According to DFT (r2SCAN), SiSn (P3m1) (biaxial ε_∥ = +2.4%, (10-10) plane) has a cell volume per atom of 28.0 Å³/atom.
According to HSEsol, Pt₈NiPd intermetallic (P4/m) (remark: doubtful) has a cell volume per atom of 14.6 Å³/atom.
According to hybrid DFT (HSE06), Cs₂ZnSn intermetallic (Cmcm) has a cell volume per atom of 45.1 Å³/atom.
At the DFT (r2SCAN) level, Si3C (C2/m) shows a cell volume per atom of 14.9 Å³/atom.
According to DFT (r2SCAN), K₃Cu₂AgC₆ (potassium copper silver carbide) (C2/m) has a cell volume per atom of 22.8 Å³/atom.
According to DFT (PBEsol), Rb2NaLiZn2O4 (Cm) has a cell volume per atom of 15.0 Å³/atom.
At the DFT (PBEsol) level, Mg₃CdS₄ (magnesium cadmium sulfide) (P-43m) (ε_[001] = -2.25%, uniaxial) shows a cell volume per atom of 23.0 Å³/atom.
At the DFT (r2SCAN) level, KLi2Bi (R-3m) shows a cell volume per atom of 29.4 Å³/atom.
According to DFT (r2SCAN), Sc₂TaC₂ (scandium tantalum carbide) (C2/c) has a cell volume per atom of 14.6 Å³/atom.
At the hybrid DFT (HSE06) level, SnSi6C (P-42m) shows a cell volume per atom of 18.5 Å³/atom.
At the revTPSS level, Zn₂MgSeTe₂ (P3m1) (ε_[0001] = +1.2%, uniaxial) shows a cell volume per atom of 28.1 Å³/atom.
According to GAM, V₃W₂ intermetallic (Fmmm) has a cell volume per atom of 14.4 Å³/atom.